At the RPBE level, an unsaturated bond on a Si atom bonded to three O atoms, close to the interface of SiO$_{2}$ on Si$_{0.75}$Ge$_{0.25}$(110) strained to match Si (4.3 Å into the amorphous SiO2 from interface 2, total charge 0, reaction: Si• + H2S → Si-SH + H) (remark: one path at one site in one model; the bonds that change differ from those named; an end point may not be fully relaxed; may include a change elsewhere in the stack; only one step of a longer route, starting from an intermediate; not checked against measurements) shows a saddle-point energy relative to the neutral dangling bond and H$_{2}$S at infinite separation of 1.58 eV and a ΔE$_{FS}$ vs. DB⁰ + H$_{2}$S(g) of 1.40 eV.